Calculated properties

HfRuSi (Pnma), (010) facet, slab thickness = 6.1 Å by DFT-HSE06 => work function 4.47 eV
BiAsTe3 (P21/m) by DFT-PBEsol => calculated E_gap 0.43 eV
NbWMo4 (Cmm2), (100) facet, slab thickness = 6.3 Å by DFT-r2SCAN => work function 3.86 eV
Pt2S3Se (P2/m), sheet, 2 layers by optB88-vdW => electron affinity χ 4.83 eV
Au5AgSb (P4/mmm), neutral Sb vacancy, 28 atoms per supercell by DFT (LDA) => average DOS within approximately ±0.4 eV of the Fermi level 0.363 states/eV per atom
TiPd7Cu4 (P-3m1) by DFT (LDA) (remark: doubtful: it includes the strain energy of another functional's geometry) => ΔEf -0.19 eV/atom
Pt8Ni (I4/mmm) by DFT-PBEsol => unit-cell edge length a 8.232 Å, length of lattice vector c 3.876 Å, density 20.48 g/cc, average nearest-neighbor distance ⟨dNN⟩ 2.698 Å, shortest interatomic contact 2.683 Å
Ag2ZnI4 (Pmn21), Zn-site Hg, on 1 of 4 sublattice sites by r²SCAN+D4 => ΔE_sub 1.04 eV
BiSb3Se4Te2 (Cm), two-dimensional (2D) nanosheet, 3L by r²SCAN+D3(BJ) (remark: doubtful) => VBM depth below vacuum 5.41 eV
CaO (P63/mmc), P substituting for O, 1 in 16 by DFT-r2SCAN => total spin moment per cell 1 Bohr magnetons
Cs5AgBr4 (I4/mmm) by DFT-r2SCAN => calculated minimum vertical band gap 1.820 eV
kyanite (Al2SiO5) (P-1) by DFT-PBEsol => ΔEf -3.05 eV/atom; vs observed: formation enthalpy = -2594 kJ/mol (kyanite, 298 K)
TaNbCrRu (P4mm), (110) surface, 6.6 Å film by MS-PBEl => average DOS within approximately ±0.2 eV of the Fermi level 0.708 states/eV per atom, spin polarization around the Fermi energy -21.66 %, highest spin magnetic moment among all atomic sites 2.611 Bohr magnetons
Mg2InSbN4 (Pmn21), Bi substituting for Sb, 1 in 4 by MS1 (remark: doubtful: it includes the strain energy of another functional's geometry) => ΔE_sub 1.92 eV
Cu2InAlSe4 (Fmm2) by DFT-r2SCAN => unit-cell edge length a 8.053 Å, b-axis lattice constant 8.051 Å, length of lattice vector c 11.35 Å, density 5.278 g/cc, average nearest-neighbor distance ⟨dNN⟩ 2.438 Å, average distance from In to its 4 nearest neighbors 2.618 Å
Ti2O3 (Immm), Ti-site Zr, 12.5% Zr doping by DFT-r2SCAN => average DOS within approximately ±0.4 eV of the Fermi level 0.478 states/eV per atom